Simulation summary

Within r2SCAN linear response, Monte Carlo, Co3Fe in Fm-3m (transition: Curie) is found to have a linear-response Curie temperature T_C of 2216 K. Within r2SCAN linear response, Monte Carlo, gamma′-Fe4N in Pm-3m (transition: Curie) is found to have a linear-response Curie temperature T_C of 1650 K. As measured, Fe4N (Pm-3m) has a Curie temperature of 480 °C, or 753 K. Within PBE linear response, Monte Carlo, V2FeSe4 in I4_1md (transition: Curie) is found to have a linear-response Curie temperature T_C of 219 K. Co2FeMn in Fm-3m (transition: Curie) was studied in r2SCAN linear response, Monte Carlo, where its linear-response Curie temperature T_C equals 1711 K. Fe3Mn6Se10 in C222 (transition: Curie) was studied in r2SCAN linear response, Monte Carlo, where its linear-response Curie temperature T_C equals 415 K. Within r2SCAN+U linear response, Monte Carlo, MnLaO3 in P2_1/c (transition: Curie) is found to have a linear-response Curie temperature T_C of 546 K. Experiment gives MnLaO3 (rhombohedral, R-3c) a Curie temperature of 258 K. Mn2Se2S in C2/m (transition: Curie) was studied in r2SCAN linear response, Monte Carlo, where its linear-response Curie temperature T_C equals 492 K. Within PBE linear response, Monte Carlo, CuPtNiCo3 in C2 (transition: Curie) is found to have a linear-response Curie temperature T_C of 1081 K. PtNiCo4 in P-6 (transition: Curie) was studied in PBE linear response, Monte Carlo, where its linear-response Curie temperature T_C equals 1499 K.